Simulation summary

clean (100)-oriented TiN surface, reaction MoO2Cl2 → MoO2Cl* + Cl*, 1.16 nm² surface unit cell
functional: r²SCAN+rVV10
Bader charge of the reacting Ti atom at the transition state: 1.86 e
Bader charge of the reacting Mo atom at the transition state: 1.70 e
Bader charge of the reacting Cl atom at the transition state: -0.72 e